{"compound": "bare Si(001)-2×1", "system": "band of the scissor of SiH2 bonded to two Ge (one mode per cell) at the reacting site after the step SiH2(g) → SiH2* (at the two atoms of one dimer (bare Ge and bare Ge)), cell covering 2.4 square nanometres", "method": "GGA-PBEsol", "remark": "not checked against measurements; the product may have lower forms; rough, from few k-points", "IR intensity per cell summed over both in-plane directions [km/mol]": 8.8}
{"compound": "α-cristobalite SiO2(101) with 4.9 single silanols per nm²", "system": "band of the O-H stretch of hydrogen-bonded OH bonded to Si (the higher in wavenumber of 2 such; one mode per cell) at the reacting site after the step O-SiH2I* + H2O → O-SiH2(OH)* + HI (earlier: SiH2I2 binds at O-H and loses I as HI), 1.6 nm² cell", "method": "GGA-PBEsol", "remark": "not checked against measurements; the product may have lower forms; rough, from few k-points", "IR intensity per cell summed over both in-plane directions [km/mol]": 540}